- NiPdSi2 [#129], no spin: r2SCAN heat of formation -0.4 eV per atom
- TlCuTe [#129]: PBE heat of formation -0.1 eV per atom